{"compound": "FeSc₃", "space_group": "Cmcm, #63", "system": "double counting: fixed, bands: r2scan, kelvin: 600", "method": "r2SCAN+DMFT at 600 K with a fixed double counting", "remark": "with mostly assumed scattering", "paramagnet's power factor at 600 K by DMFT [μW/(cm K²)]": 0.0, "paramagnet's electronic thermal conductivity at 600 K by DMFT [W/(m K)]": 12.7}
{"compound": "Ga₂Cu₂Te₃Se", "space_group": "C2, #5", "method": "r2SCAN+rVV10", "volume [Å³/atom]": 25.5}
{"compound": "Y4InAlSi4", "space_group": "P4/m", "system": "(310) surface", "method": "DFT (r2SCAN)", "surface energy [J/m2]": 1.08}
{"compound": "UAgS₃", "space_group": "R-3, #148", "method": "DFT (r2SCAN)", "density [g/cm³]": 6.17, "energy above competing phases [meV/atom]": 26, "cohesive energy [eV/atom]": 4.57}
{"compound": "Sn₂TlBr₅", "space_group": "Pna2₁, #33", "method": "r2SCAN+rVV10", "formation energy [eV/atom]": -0.87}
{"compound": "HfZr2TiPt4", "space_group": "Pm", "method": "DFT (r2SCAN)", "shear modulus [GPa]": 57, "Young's modulus [GPa]": 155}
{"compound": "Al₄Be₂₄RuCo₄FeSi₂", "space_group": "P3m1, #156", "method": "DFT (r2SCAN)", "density [g/cm³]": 4.11, "energy above competing phases [meV/atom]": 1, "cohesive energy [eV/atom]": 4.33}
{"compound": "Sc₆ZnN₄", "space_group": "I4/mmm, #139", "method": "DFT (r2SCAN)", "resistivity at 300 K [μΩ cm]": 30.8}
{"compound": "AlHf₂C MAX phase", "space_group": "P6₃/mmc, #194", "method": "the Boltzmann equation for a metal (r2SCAN, scaled by Ziman's formula, with PBEsol's spin-orbit correction)", "phonon-limited resistivity at 77 K by Ziman's formula in r2SCAN, with any correction for spin-orbit coupling [μΩ cm]": 2.24}
{"compound": "Li5Cu2Al2", "space_group": "P-3m1", "method": "DFT (r2SCAN)", "shear modulus [GPa]": 30, "Young's modulus [GPa]": 73}
{"compound": "PbBiO2I", "space_group": "Cmcm", "method": "hybrid DFT (HSE06)", "magnetic moment [μB/atom]": 0.00}
{"compound": "SbF2", "space_group": "P-3", "method": "vdW-DF-cx", "theoretical band gap [eV]": 0.00}
{"compound": "AlCu₃GeS₅", "space_group": "P2₁, #4", "system": "(10-3) face", "method": "DFT (r2SCAN)", "surface energy [J/m2]": 0.44}
{"compound": "TaMg₂LaN₄", "space_group": "I-42m, #121", "method": "DFT (r2SCAN)", "density [g/cm³]": 6.31, "energy above competing phases [meV/atom]": 40, "cohesive energy [eV/atom]": 5.64}
{"compound": "CoFe₂As₂P₄", "space_group": "P2₁/c, #14", "system": "gap: HSE06, wavelength: 248, thickness: 500", "method": "an independent-particle absorption spectrum (r2SCAN, shifted to HSE06's gap)", "theoretical height of the onset of absorption above the band gap [eV]": 0.43, "refractive index at 248 nm": 3.11, "birefringence at 248 nm": 0.474}
{"compound": "PbGeTeS", "space_group": "R3m, #160", "method": "HSE06 with spin-orbit coupling", "share of the conduction edge's spins on one axis in HSE06 [%]": 73, "spin splitting at the conduction edge in HSE06 [meV]": 70, "band gap with spin-orbit coupling in HSE06 [eV]": 0.59, "spin splitting at the valence edge in HSE06 [meV]": 349, "linear coefficient of the conduction edge's spin splitting in HSE06 [eV Å]": 1.51, "overall share of the conduction edge's spins on one axis in HSE06 [%]": 53}